At the r²SCAN-D4/SMD//B3LYP-D4 level, Si–H oxidation in Si(GeH₃)(SiH₃)(OH)–H (SiGe cluster model) by H₂O₂(aq) (3 further explicit waters, etchant at 1 mol/L, multistep oxidation) (remark: this method missed its lab check) shows an overall free-energy barrier ΔG‡ (25 °C, largest climb from the reactants or any earlier minimum) of 70.3 kJ/mol and a per-bond log10 TST rate (rate in s⁻¹) for 1 M etchant at T = 25 °C of 0.5.
At the LC-ωPBE-D3(BJ)/SMD//B3LYP-D4 level, the acid-hydrolytic rupture of the Si–N linkage of SiF₃-N(SiH₃)₂ (a molecular model of silicon nitride) by H₃O⁺ in aqueous media (3 further explicit waters, etchant at 1 mol/L, an alternative to the lowest path found, associative path) (remark: this method missed its lab check; ωB97M-V's Si-N barriers are far below those from measured etch rates) shows an overall free-energy barrier ΔG‡ (25 °C, largest climb from the reactants or any earlier minimum) of 66.9 kJ/mol.
At the r²SCAN-D4/SMD//B3LYP-D4 level, the aqueous etch step in which H2O cleaves the Si-Si bond of SiH₂(OH)-Si(SiH₃)(GeH₃)₂ (cluster model of SiGe) (3 further explicit waters, in pure water, a second alternative to the lowest path found, associative path) (remark: this method missed its lab check; the vibrations don't confirm a saddle) shows an overall free-energy barrier ΔG‡ (25 °C, largest climb from the reactants or any earlier minimum) of 78.1 kJ/mol.
At the r²SCAN-D4/SMD//B3LYP-D4 level, the wet-etch step in which aqueous OH⁻ breaks the Si-O bond of the SiO₂ cluster model Si(OH)₂F-OSiH₃ (1 further explicit water, etchant at 1 mol/L, associative path) (remark: this method missed its lab check; with so few waters the separated reactants lie too high, so the etchant seems too reactive) shows an overall free-energy barrier ΔG‡ (25 °C, largest climb from the reactants or any earlier minimum) of 47.8 kJ/mol and a per-bond log10 TST rate (rate in s⁻¹) for 1 M etchant at T = 25 °C of 4.4.
According to r²SCAN-D4/SMD//B3LYP-D4, the Si–Cl bond-breaking reaction in the aqueous acid hydrolysis of Si(OH)₃-Cl by H₃O⁺ (3 further explicit waters, etchant at 1 mol/L, associative path) (remark: this method missed its lab check; probably too high, as the hydronium must stay beside the bond) has an overall free-energy barrier ΔG‡ (25 °C, largest climb from the reactants or any earlier minimum) of 63.4 kJ/mol and a per-bond log10 TST rate (rate in s⁻¹) for 1 M etchant at T = 25 °C of 1.7.
At the PBE0-D3(BJ)/SMD//B3LYP-D4 level, the wet chemical oxidation of the Si-Si bond of Si(OH)₃-SiH₃ (Si cluster model) with aqueous H₂O₂ (1 further explicit water, etchant at 1 mol/L, multistep oxidation) (remark: this method missed its lab check) shows an overall free-energy barrier ΔG‡ (25 °C, largest climb from the reactants or any earlier minimum) of 106.1 kJ/mol and a per-bond log10 TST rate (rate in s⁻¹) for 1 M etchant at T = 25 °C of -5.8.
According to r²SCAN-D4/SMD//B3LYP-D4, Zr-O bond breaking by H₂SO₄(aq) in ZrO₂ modeled as a Zr(OH)₃-OZr(OH)₃ cluster (3 further explicit waters, etchant at 1 mol/L, its parts already together, a path on which the metal first binds the new group) (remark: this method missed its lab check; the metal has fewer neighbors than in many solids, so may react far more easily than its film; the metal may hold too few waters; ωB97M-V's barriers on metals are below measured ones; forms with a further bridge, which can be much lower, were left out) has an overall free-energy barrier ΔG‡ (25 °C, largest climb from the reactants or any earlier minimum) of 45.3 kJ/mol and a log10(k_Eyring/s⁻¹) per bond at 25 °C with 1 mol/L pre-associated etchant of 4.8.
According to LC-ωPBE-D3(BJ)/SMD//B3LYP-D4, Ge–Ge scission by F⁻ in aqueous media (germanium modeled as the GeH₂(GeH₃)–GeH₃ cluster) (3 further explicit waters, etchant at 1 mol/L, direct path with no adduct) (remark: this method missed its lab check; ωB97M-V's barriers for Ge and SiGe are far above those from measured etch rates) has an overall free-energy barrier ΔG‡ (25 °C, largest climb from the reactants or any earlier minimum) of 171.6 kJ/mol and a per-bond log10 TST rate (rate in s⁻¹) for 1 M etchant at T = 25 °C of -17.3.
According to ωB97M-V/SMD//B3LYP-D4, the oxidative attack of aqueous HO₂⁻ on the Ge–Si bond of the GeHF₂–SiH₃ cluster model of SiGe (3 further explicit waters, etchant at 1 mol/L, multistep oxidation) (remark: this method missed its lab check; ωB97M-V's barriers for Ge and SiGe are far above those from measured etch rates) has a free energy of activation ΔG_act (25 °C, max. rise from reactants or any prior minimum, even off-path) of 59.6 kJ/mol, a per-bond log10 TST rate (rate in s⁻¹) for 1 M etchant at T = 25 °C of 2.3 and a base-10 logarithm of the second-order rate constant per bond in L/(mol·s) from the Eyring equation at 25 °C and infinite dilution of 9.2.
According to LC-ωPBE-D3(BJ)/SMD//B3LYP-D4, the aqueous cleavage of the Si-H bond of Si(SiH3)(OH)2-H (a cluster model of silicon) by OH⁻ (3 further explicit waters, etchant at 1 mol/L, associative path) (remark: this method missed its lab check) has an overall free-energy barrier ΔG‡ (25 °C, largest climb from the reactants or any earlier minimum) of 45.5 kJ/mol and a per-bond log10 TST rate (rate in s⁻¹) for 1 M etchant at T = 25 °C of 4.8.
According to PBE0-D3(BJ)/SMD//B3LYP-D4, the aqueous oxidation of the Si-H bond of SiH-H on an edge of a ten-atom cage cut from silicon and capped with H, as on a (100) face (a cluster model of silicon) by H2O2 (3 further explicit waters, etchant at 1 mol/L, multistep oxidation) (remark: this method missed its lab check) has an overall free-energy barrier ΔG‡ (25 °C, largest climb from the reactants or any earlier minimum) of 123.1 kJ/mol and a per-bond log10 TST rate (rate in s⁻¹) for 1 M etchant at T = 25 °C of -8.8.
At the ωB97M-V/SMD//B3LYP-D4 level, the wet chemical oxidation of the Si-Si bond of Si(SiH₃)F₂-SiH₃ (Si cluster model) with aqueous Cl₂ (3 further explicit waters, etchant at 1 mol/L, multistep oxidation) (remark: this method missed its lab check) shows an overall free-energy barrier ΔG‡ (25 °C, largest climb from the reactants or any earlier minimum) of 64.7 kJ/mol, a per-bond log10 TST rate (rate in s⁻¹) for 1 M etchant at T = 25 °C of 1.5 and a base-10 logarithm of the second-order rate constant per bond in L/(mol·s) from the Eyring equation at 25 °C and infinite dilution of 1.5.
At the ωB97M-V/SMD//B3LYP-D4 level, the aqueous oxidation of the Si-H bond of Si(OSiH3)3-H (a cluster model of silicon's native oxide) by H2O2 with H3O⁺ (3 further explicit waters, etchant at 1 mol/L, its parts already together, multistep oxidation) (remark: this method missed its lab check) shows an overall free-energy barrier ΔG‡ (25 °C, largest climb from the reactants or any earlier minimum) of 122.7 kJ/mol and a log10(k_Eyring/s⁻¹) per bond at 25 °C with 1 mol/L pre-associated etchant of -8.7.
At the PBE0-D3(BJ)/SMD//B3LYP-D4 level, Ge-O bond breaking by F⁻(aq) in GeO₂ modeled as a Ge(OH)₂F-OGe(OH)₃ cluster (3 further explicit waters, etchant at 1 mol/L, associative path) (remark: this method missed its lab check) shows an overall free-energy barrier ΔG‡ (25 °C, largest climb from the reactants or any earlier minimum) of 53.7 kJ/mol and a per-bond log10 TST rate (rate in s⁻¹) for 1 M etchant at T = 25 °C of 3.4.
According to LC-ωPBE-D3(BJ)/SMD//B3LYP-D4, the rupture of the Si–N bond of Si(NHSiH₃)₃-NH₂ (a model cluster for silicon nitride) by a water molecule with the aid of ethane-1,2-diamine in aqueous solution (3 further explicit waters, etchant at 1 mol/L, associative path) (remark: this method missed its lab check; ωB97M-V's Si-N barriers are far below those from measured etch rates) has an overall free-energy barrier ΔG‡ (25 °C, largest climb from the reactants or any earlier minimum) of 60.0 kJ/mol and a per-bond log10 TST rate (rate in s⁻¹) for 1 M etchant at T = 25 °C of 2.3.
According to LC-ωPBE-D3(BJ)/SMD//B3LYP-D4, the wet-etch step in which aqueous OH⁻ breaks the Si-Ge bond of the SiGe cluster model SiH(GeH₃)(OH)-GeH₃ (3 further explicit waters, etchant at 1 mol/L, associative path) (remark: this method missed its lab check; ωB97M-V's barriers for Ge and SiGe are far above those from measured etch rates) has an overall free-energy barrier ΔG‡ (25 °C, largest climb from the reactants or any earlier minimum) of 55.3 kJ/mol and a per-bond log10 TST rate (rate in s⁻¹) for 1 M etchant at T = 25 °C of 3.1.
At the DLPNO-CCSD(T)/CBS//B3LYP-D4 plus ωB97M-V/SMD solvation level, the reaction of the F⁻ anion with the silicon nitride model compound Si(NHSiH₃)₂(NH₂)-NH₂ to break the Si–N bond under aqueous conditions (3 further explicit waters, etchant at 1 mol/L, associative path) (remark: this method missed its lab check; ωB97M-V's Si-N barriers are far below those from measured etch rates) shows an overall free-energy barrier ΔG‡ (25 °C, largest climb from the reactants or any earlier minimum) of 65.6 kJ/mol and a per-bond log10 TST rate (rate in s⁻¹) for 1 M etchant at T = 25 °C of 1.3.
At the PBE0-D3(BJ)/SMD//B3LYP-D4 level, the aqueous cleavage of the Si-H bond of SiHF2-H by F⁻ (3 further explicit waters, etchant at 1 mol/L, associative path) (remark: this method missed its lab check) shows an overall free-energy barrier ΔG‡ (25 °C, largest climb from the reactants or any earlier minimum) of 84.4 kJ/mol and a per-bond log10 TST rate (rate in s⁻¹) for 1 M etchant at T = 25 °C of -2.0.
At the ωB97M-V/C-PCM//B3LYP-D4 level, Si(SiH₃)₂(OH)-SiH₃ + HF + H₃O⁺ (aqueous Si–Si cleavage, Si cluster model) (3 further explicit waters, etchant at 1 mol/L, its parts already together, associative path) (remark: this method missed its lab check) shows an overall free-energy barrier ΔG‡ (25 °C, largest climb from the reactants or any earlier minimum) of 142.6 kJ/mol and a log10(k_Eyring/s⁻¹) per bond at 25 °C with 1 mol/L pre-associated etchant of -12.2.
According to ωB97M-V/C-PCM//B3LYP-D4, Si–H bond breaking by F⁻ attack on SiH₂(GeH₃)-H in water (cluster model for SiGe) (3 further explicit waters, etchant at 1 mol/L, associative path) (remark: this method missed its lab check) has an overall free-energy barrier ΔG‡ (25 °C, largest climb from the reactants or any earlier minimum) of 112.5 kJ/mol and a per-bond log10 TST rate (rate in s⁻¹) for 1 M etchant at T = 25 °C of -6.9.
According to LC-ωPBE-D3(BJ)/SMD//B3LYP-D4, Si–N scission by HF(aq) at Si(OH)₂-NH in cyclo-Si(OH)₂NH(SiH₂NH)₃ (Si3N4 cluster model) (3 further explicit waters, etchant at 1 mol/L, associative path) (remark: this method missed its lab check; ωB97M-V's Si-N barriers are far below those from measured etch rates) has an overall free-energy barrier ΔG‡ (25 °C, largest climb from the reactants or any earlier minimum) of 46.1 kJ/mol and a per-bond log10 TST rate (rate in s⁻¹) for 1 M etchant at T = 25 °C of 4.7.
At the ωB97M-V/SMD//B3LYP-D4 level, Si–O bond cleavage by aqueous HF₂⁻ at Si(OH)₂-O in the Si(OH)₂O(SiH₂O) ring (a cluster model of strained SiO₂) (3 further explicit waters, etchant at 1 mol/L, associative path) (remark: this method missed its lab check) shows an overall free-energy barrier ΔG‡ (25 °C, largest climb from the reactants or any earlier minimum) of 18.9 kJ/mol, a per-bond log10 TST rate (rate in s⁻¹) for 1 M etchant at T = 25 °C of 9.5 and a base-10 logarithm of the second-order rate constant per bond in L/(mol·s) from the Eyring equation at 25 °C and infinite dilution of 9.5.
At the PBE0-D3(BJ)/SMD//B3LYP-D4 level, aqueous-phase Si–Ge bond scission in the SiGe cluster model Si(GeH₃)(OH)₂-GeH₃ by HF in the presence of HCl (3 further explicit waters, etchant at 1 mol/L, its parts already together, associative path) (remark: this method missed its lab check; ωB97M-V's barriers for Ge and SiGe are far above those from measured etch rates) shows an overall free-energy barrier ΔG‡ (25 °C, largest climb from the reactants or any earlier minimum) of 75.0 kJ/mol and a log10(k_Eyring/s⁻¹) per bond at 25 °C with 1 mol/L pre-associated etchant of -0.3.
According to PBE0-D3(BJ)/SMD//B3LYP-D4, the aqueous cleavage of the Si-Si bond of Si(SiH3)(OH)F-SiH3 (a cluster model of silicon) by F⁻ (3 further explicit waters, etchant at 1 mol/L, associative path) (remark: this method missed its lab check) has an overall free-energy barrier ΔG‡ (25 °C, largest climb from the reactants or any earlier minimum) of 47.9 kJ/mol and a per-bond log10 TST rate (rate in s⁻¹) for 1 M etchant at T = 25 °C of 4.4.
According to LC-ωPBE-D3(BJ)/SMD//B3LYP-D4, the aqueous oxidation of the Si-H bond of SiH(SiH3)2-H (a cluster model of silicon) by H2O2 with NH3 (3 further explicit waters, etchant at 1 mol/L, its parts already together, an alternative to the lowest path found, one-step oxidation) (remark: this method missed its lab check) has an overall free-energy barrier ΔG‡ (25 °C, largest climb from the reactants or any earlier minimum) of 135.8 kJ/mol.
At the ωB97M-V/SMD//B3LYP-D4 level, water-induced Si–Ge bond scission in aqueous SiF₃-GeH₃ (a molecular model of SiGe) (3 further explicit waters, in pure water, associative path) (remark: this method missed its lab check; ωB97M-V's barriers for Ge and SiGe are far above those from measured etch rates) shows an overall free-energy barrier ΔG‡ (25 °C, largest climb from the reactants or any earlier minimum) of 76.2 kJ/mol and a log10 of the Eyring rate constant per bond (s⁻¹) in pure water at 25 °C of -0.6.
According to LC-ωPBE-D3(BJ)/SMD//B3LYP-D4, the rupture of the silicon–oxygen bond of Si(OH)₃–OB(OH)₂, a molecular model of borosilicate glass, through H₃O⁺-mediated acid hydrolysis in water (3 further explicit waters, etchant at 1 mol/L, associative path) (remark: this method missed its lab check; probably too high, as the hydronium must stay beside the bond) has an overall free-energy barrier ΔG‡ (25 °C, largest climb from the reactants or any earlier minimum) of 85.7 kJ/mol and a per-bond log10 TST rate (rate in s⁻¹) for 1 M etchant at T = 25 °C of -2.2.
According to PBE0-D3(BJ)/SMD//B3LYP-D4, B–O bond cleavage in B(OH)₂-OSi(OH)₃ (a borosilicate glass cluster model) by H₃PO₄ in aqueous solution (2 further explicit waters, etchant at 1 mol/L, an alternative to the lowest path found, associative path) (remark: this method missed its lab check) has an overall free-energy barrier ΔG‡ (25 °C, largest climb from the reactants or any earlier minimum) of 61.6 kJ/mol.
According to DLPNO-CCSD(T)/CBS//B3LYP-D4 plus ωB97M-V/SMD solvation, HF-mediated hydrolytic cleavage of the Si–Cl bond of Si(OH)₃-Cl in water (3 further explicit waters, etchant at 1 mol/L, an alternative to the lowest path found, associative path) (remark: this method missed its lab check) has an overall free-energy barrier ΔG‡ (25 °C, largest climb from the reactants or any earlier minimum) of 60.8 kJ/mol.
According to ωB97M-V/SMD//B3LYP-D4, Si-O bond scission in Si(CH₃)₃-OSiH₃ (low-k SiCOH cluster model) by aqueous F⁻ in the presence of NH₄⁺ (3 further explicit waters, etchant at 1 mol/L, its parts already together, associative path) (remark: this method missed its lab check) has an overall free-energy barrier ΔG‡ (25 °C, largest climb from the reactants or any earlier minimum) of 80.8 kJ/mol and a log10(k_Eyring/s⁻¹) per bond at 25 °C with 1 mol/L pre-associated etchant of -1.4.
According to ωB97M-V/SMD//B3LYP-D4, the aqueous cleavage of the Si-C bond of Si(OH)3-CH=CH2 (a cluster model of a low-k film, as made or after a plasma) by HF2⁻ (3 further explicit waters, etchant at 1 mol/L, associative path) (remark: this method missed its lab check) has an overall free-energy barrier ΔG‡ (25 °C, largest climb from the reactants or any earlier minimum) of 119.8 kJ/mol, a per-bond log10 TST rate (rate in s⁻¹) for 1 M etchant at T = 25 °C of -8.2 and a base-10 logarithm of the second-order rate constant per bond in L/(mol·s) from the Eyring equation at 25 °C and infinite dilution of -8.2.
At the r²SCAN-D4/SMD//B3LYP-D4 level, the aqueous cleavage of the As-O bond of As(OH)2-OAs(OH)2 (a cluster model of the native oxide of a III-V compound of As) by HF (3 further explicit waters, etchant at 1 mol/L, an alternative to the lowest path found, associative path) (remark: this method missed its lab check) shows an overall free-energy barrier ΔG‡ (25 °C, largest climb from the reactants or any earlier minimum) of 56.0 kJ/mol.